DFT results

When the isolated neutral Ca–Nb diatomic system (lowest electronic state found, spin-unrestricted) is calculated with scalar-relativistic ωB97M-V (remark: unlike r2SCAN's), the N$_{α}$ − N$_{β}$ at R = 0.25 Å is 1, the N$_{α}$ − N$_{β}$ at R = 1.8 Å is 1 and the N$_{α}$ − N$_{β}$ at R = 2 Å is 1. We ran scalar-relativistic r2SCAN on an isolated pair of neutral Na and Y atoms (lowest electronic state found, spin-unrestricted) (remark: spin-contaminated, so the true ground state's may differ) and found that its N$_{α}$ − N$_{β}$ at R = 1 Å is 0.00, its N$_{α}$ − N$_{β}$ at R = 1.1 Å is 0.00, its N$_{α}$ − N$_{β}$ at R = 1.2 Å is 0.00, its N$_{α}$ − N$_{β}$ at R = 1.3 Å is 0.00 and its N$_{α}$ − N$_{β}$ at R = 3 Å is 0.00. When an isolated pair of neutral Se and Lu atoms (lowest electronic state found, spin-unrestricted) is calculated with scalar-relativistic r2SCAN, the N$_{α}$ − N$_{β}$ at R = 0.8 Å is 1, the N$_{α}$ − N$_{β}$ at R = 0.9 Å is 3, the N$_{α}$ − N$_{β}$ at R = 1 Å is 3, the N$_{α}$ − N$_{β}$ at R = 1.1 Å is 3, the N$_{α}$ − N$_{β}$ at R = 1.2 Å is 1 and the N$_{α}$ − N$_{β}$ at R = 1.4 Å is 1. When the isolated neutral Sb–Xe diatomic system (lowest electronic state found, spin-unrestricted) is calculated with scalar-relativistic LDA (remark: unlike r2SCAN's), the N$_{α}$ − N$_{β}$ at R = 0.35 Å is 1 and the N$_{α}$ − N$_{β}$ at R = 2.8 Å is 1. When the isolated neutral Ti–V diatomic system (lowest electronic state found, spin-unrestricted) is calculated with scalar-relativistic r2SCAN, the N$_{α}$ − N$_{β}$ at R = 0.5 Å is 1, the N$_{α}$ − N$_{β}$ at R = 0.6 Å is 1, the N$_{α}$ − N$_{β}$ at R = 0.7 Å is 1, the N$_{α}$ − N$_{β}$ at R = 0.8 Å is 1, the N$_{α}$ − N$_{β}$ at R = 0.9 Å is 1 and the N$_{α}$ − N$_{β}$ at R = 1 Å is 1. We ran scalar-relativistic r2SCAN on an isolated pair of neutral Li and Ca atoms (lowest electronic state found, spin-unrestricted) and found that its N$_{α}$ − N$_{β}$ at R = 2.8 Å is 1 and its N$_{α}$ − N$_{β}$ at R = 3 Å is 1. We ran scalar-relativistic LDA on the isolated neutral Ru–Hg diatomic system (lowest electronic state found, spin-unrestricted) (remark: unlike r2SCAN's) and found that its N$_{α}$ − N$_{β}$ at R = 0.4 Å is 2, its N$_{α}$ − N$_{β}$ at R = 1.5 Å is 0.00, its N$_{α}$ − N$_{β}$ at R = 1.6 Å is 0.00, its N$_{α}$ − N$_{β}$ at R = 2.2 Å is 2 and its N$_{α}$ − N$_{β}$ at R = 2.4 Å is 2. We ran scalar-relativistic r2SCAN on an isolated pair of neutral Kr and Pd atoms (lowest electronic state found, spin-unrestricted) (remark: spin-contaminated, so the true ground state's may differ) and found that its N$_{α}$ − N$_{β}$ at R = 0.4 Å is 0.00 and its N$_{α}$ − N$_{β}$ at R = 0.6 Å is 0.00. We ran scalar-relativistic r2SCAN on an isolated pair of neutral Zr and Tl atoms (lowest electronic state found, spin-unrestricted) and found that its N$_{α}$ − N$_{β}$ at R = 0.35 Å is 1, its N$_{α}$ − N$_{β}$ at R = 0.4 Å is 3, its N$_{α}$ − N$_{β}$ at R = 0.45 Å is 7, its N$_{α}$ − N$_{β}$ at R = 0.5 Å is 3, its N$_{α}$ − N$_{β}$ at R = 0.6 Å is 3 and its N$_{α}$ − N$_{β}$ at R = 0.7 Å is 3. We ran scalar-relativistic r2SCAN on an isolated pair of neutral Ca and Pb atoms (lowest electronic state found, spin-unrestricted) (remark: spin-contaminated, so the true ground state's may differ) and found that its N$_{α}$ − N$_{β}$ at R = 2.4 Å is 2 and its N$_{α}$ − N$_{β}$ at R = 2.6 Å is 2. We ran scalar-relativistic r2SCAN on the isolated neutral Mg–Cs diatomic system (lowest electronic state found, spin-unrestricted) and found that its N$_{α}$ − N$_{β}$ at R = 0.2 Å is 1, its N$_{α}$ − N$_{β}$ at R = 0.25 Å is 1, its N$_{α}$ − N$_{β}$ at R = 0.3 Å is 1, its N$_{α}$ − N$_{β}$ at R = 0.35 Å is 1, its N$_{α}$ − N$_{β}$ at R = 0.4 Å is 1 and its N$_{α}$ − N$_{β}$ at R = 0.45 Å is 3. When the isolated neutral Ru–Au diatomic system (lowest electronic state found, spin-unrestricted) is calculated with scalar-relativistic Hartree-Fock (remark: unlike r2SCAN's), the N$_{α}$ − N$_{β}$ at R = 0.6 Å is 3, the N$_{α}$ − N$_{β}$ at R = 1.8 Å is 5, the N$_{α}$ − N$_{β}$ at R = 2 Å is 5 and the N$_{α}$ − N$_{β}$ at R = 2.2 Å is 5. We ran scalar-relativistic r2SCAN on the isolated neutral Y–Lu diatomic system (lowest electronic state found, spin-unrestricted) and found that its N$_{α}$ − N$_{β}$ at R = 0.35 Å is 2, its N$_{α}$ − N$_{β}$ at R = 0.4 Å is 2, its N$_{α}$ − N$_{β}$ at R = 0.45 Å is 2, its N$_{α}$ − N$_{β}$ at R = 0.5 Å is 2, its N$_{α}$ − N$_{β}$ at R = 0.6 Å is 2 and its N$_{α}$ − N$_{β}$ at R = 0.7 Å is 2. We ran scalar-relativistic LDA on the isolated neutral B–I diatomic system (lowest electronic state found, spin-unrestricted) (remark: unlike r2SCAN's) and found that its N$_{α}$ − N$_{β}$ at R = 1 Å is 0.00. We ran scalar-relativistic r2SCAN on the isolated neutral Be–B diatomic system (lowest electronic state found, spin-unrestricted) and found that its N$_{α}$ − N$_{β}$ at R = 1.2 Å is 3, its N$_{α}$ − N$_{β}$ at R = 1.3 Å is 3, its N$_{α}$ − N$_{β}$ at R = 1.4 Å is 3 and its N$_{α}$ − N$_{β}$ at R = 1.5 Å is 3. We ran scalar-relativistic r2SCAN on the isolated neutral Mn–Bi diatomic system (lowest electronic state found, spin-unrestricted) and found that its N$_{α}$ − N$_{β}$ at R = 0.35 Å is 2, its N$_{α}$ − N$_{β}$ at R = 0.4 Å is 0.00, its N$_{α}$ − N$_{β}$ at R = 0.45 Å is 0.00, its N$_{α}$ − N$_{β}$ at R = 0.5 Å is 0.00, its N$_{α}$ − N$_{β}$ at R = 0.6 Å is 0.00 and its N$_{α}$ − N$_{β}$ at R = 0.7 Å is 2.